Calculated properties

Task: estimate the HSE result for Mg2CdO3(010) (Cc) (slab thickness = 15.1 Å).
Answer: CBM depth below vacuum 3.21 eV

Q: What does r²SCAN+D3(BJ) give for the (010) surface of BaMo2F8 (Immm) (12.5 Å film) (remark: not the ground state)?
A: The CBM depth below vacuum is 3.48 eV.

Q: What does optB88-vdW give for a (110) film of Cs2NaScH6 (about 9 Å thick, with Br for the outermost H)?
A: The CBM depth below vacuum is 3.86 eV.

Q: What does r²SCAN+D3(BJ)-ATM give for BeZn3S2Se2(11-20) (R3m) (slab thickness = 7.6 Å)?
A: The CBM depth below vacuum is 3.17 eV.

Q: What does r²SCAN give for the (110) surface of Pb5SSe4 (I4/m) (13.6 Å film)?
A: The CBM depth below vacuum is 3.54 eV.

Q: What does mBEEF give for the neutral sulfur vacancy (next to 1 As and 2 In) in a sheet of InAsS3 (supercell of 20 atoms) (remark: doubtful)?
A: The CBM depth below vacuum is 4.77 eV.

Q: What does r²SCAN give for Hf2ZrSiC4(11-20) (P3m1) (slab thickness = 7.0 Å)?
A: The CBM depth below vacuum is 2.57 eV.

Task: estimate the optB88-vdW result for an atomically thin sheet of Y2CBr2 (R-3m) (2-layer).
Answer: CBM depth below vacuum 5.19 eV

Q: What does HSE give for the (11-20) face of LiO (dilithium peroxide) (P-6m2) (slab thickness = 6.2 Å)?
A: The CBM depth below vacuum is 0.93 eV.

Task: estimate the vdW-DF-cx result for an atomically thin sheet of PbBi2S4 (R-3m) (2-layer).
Answer: CBM depth below vacuum 5.35 eV

Q: What does GGA-PBEsol give for Ga2AlP2Sb(010) (Cm) (slab thickness = 4.0 Å)?
A: The CBM depth below vacuum is 3.79 eV.

Q: What does GGA-PBEsol give for a (101) film of CaCl2 (about 14 Å thick)?
A: The CBM depth below vacuum is 2.16 eV.

Q: What does LDA give for Zr2TiGeO8(100) (Cmmm) (slab thickness = 9.9 Å)?
A: The CBM depth below vacuum is 6.74 eV.

Q: What does HSE06+D3 give for a sheet of MgMn2O8 (P-3m1) (2 layers)?
A: The CBM depth below vacuum is 6.35 eV.

Task: estimate the GGA-PBEsol result for the (110) surface of antifluorite Li2S (Fm-3m) (10.1 Å film).
Answer: CBM depth below vacuum 2.04 eV

Task: estimate the HSE result for Rb2TiF5(010) (Immm) (slab thickness = 15.8 Å) (remark: doubtful).
Answer: CBM depth below vacuum 2.69 eV

Q: What does GGA-PBEsol give for the (100) face of AcOBr (actinium oxybromide) (P4/nmm) (slab thickness = 8.5 Å)?
A: The CBM depth below vacuum is 1.63 eV.

Q: What does HISS give for the (0001) face of Lu2O3 (lutetium sesquioxide) (R-3c) (slab thickness = 9.8 Å)?
A: The CBM depth below vacuum is 0.92 eV.
Experiment gives Lu2O3 (Ia-3) an electron affinity of 2 eV.

Task: estimate the HISS result for an atomically thin sheet of YBr3 (yttrium tribromide) (R-3) (2-layer).
Answer: CBM depth below vacuum 3.00 eV

Q: What does rev-vdW-DF2 give for NaAlSe2(110) (I-42d) (slab thickness = 4.7 Å)?
A: The CBM depth below vacuum is 3.13 eV.

Task: estimate the GGA-PBEsol result for the (11-20) surface of CsKCd2P2 (P-3m1) (8.8 Å film).
Answer: CBM depth below vacuum 2.58 eV

Q: What does HSE12s+SOC give for In4AlP2Sb3(100) (C2) (slab thickness = 14.6 Å)?
A: The CBM depth below vacuum is 3.28 eV.

Task: estimate the GGA-PBEsol result for sulfur on the iodine site in a sheet of CaTlTeI (1 of 9 replaced) (remark: doubtful).
Answer: CBM depth below vacuum 5.83 eV

Task: estimate the rev-vdW-DF2 result for a sheet of YZnPS (R-3m) (2 layers) (remark: doubtful: the cell isn't fully relaxed).
Answer: CBM depth below vacuum 5.36 eV